Calculated properties

Hg₂InRbTe₄(010) slab (space group No. 23), 13.2 Å film by HISS+SOC → electron affinity 3.58 eV
BeSe₄Zn₃(100) slab (space group No. 121), 5.5 Å film by WC → electron affinity 4.82 eV
Cd₅Te₆Zn(101̄0) slab (space group No. 157), 13.6 Å film by DFT-r2SCAN → electron affinity 3.71 eV
Cd4HgS3Se2 (space group R3m), (010) surface, 4.2 Å film by DFT-PBEsol → electron affinity 3.96 eV